the tetragonal Mg2LaSnGe(100) surface (I4mm, no. 107) (13.2 Å thick) was studied in PET-MAD-S 1.6 (machine-learned potential), where its E_surf equals 1.14 J m-2. the orthorhombic Ti3Ta(100) surface (Imm2, no. 44) (4.2 Å thick) was studied in HSE06 hybrid DFT (remark: doubtful: it includes the strain energy of another functional's geometry), where its E_surf equals 2.13 J m-2. A (001)-oriented surface of ullmannite (NiSbS) (8.8 Å thick) was studied in r2SCAN meta-GGA, where its E_surf equals 0.50 J m-2. Within HISS, the orthorhombic ZnTa2O6(100) surface (Imm2, no. 44) (11.3 Å thick) (remark: doubtful: it includes the strain energy of another functional's geometry) is found to have an E_surf of 1.06 J m-2. Within DFT-LDA, the orthorhombic BaIrIn2(110) surface (Cmcm, no. 63) (12.3 Å thick) (remark: doubtful: it includes the strain energy of another functional's geometry) is found to have an E_surf of 1.17 J m-2. the rhombohedral AuSn2Sb(11-20) surface (R-3m, no. 166) (6.3 Å thick) was studied in r2SCAN meta-GGA, where its E_surf equals 0.54 J m-2. the rhombohedral Sc2C(10-11) surface (R-3m, no. 166) (14.1 Å thick) was studied in DFT (PBEsol), where its E_surf equals 1.63 J m-2. Within HISS, the monoclinic TiMnO4(001) surface (P2/c, no. 13) (4.9 Å thick) (remark: not the ground state; doubtful: it includes the strain energy of another functional's geometry) is found to have an E_surf of 1.32 J m-2. Within HSE06 hybrid DFT, the tetragonal B3N2P(100) surface (I-4m2, no. 119) (8.3 Å thick) (remark: doubtful: it includes the strain energy of another functional's geometry) is found to have an E_surf of 1.14 J m-2. Within r2SCAN meta-GGA, the hexagonal Mg4IrPtIn2(11-20) surface (P-6m2, no. 187) (9.2 Å thick) is found to have an E_surf of 1.06 J m-2. the tetragonal Sc3PdGa2(101) surface (P4/mmm, no. 123) (6.3 Å thick) was studied in DFT (PBEsol), where its E_surf equals 1.66 J m-2. the monoclinic Sn3AsTe2(001) surface (C2/m, no. 12) (13.1 Å thick) was studied in DFT-LDA (remark: doubtful: it includes the strain energy of another functional's geometry), where its E_surf equals 0.42 J m-2.